Simulation summary

According to r²SCAN and HSE06, cubic NiGdSb has an electronic permittivity of 15.6, an ionic permittivity of 3.07, a refractive index of 3.95, a birefringence of 0.000, a reflectance below the gap of 0.355 and an electronic polarisability of 12.8 Å³ per formula unit.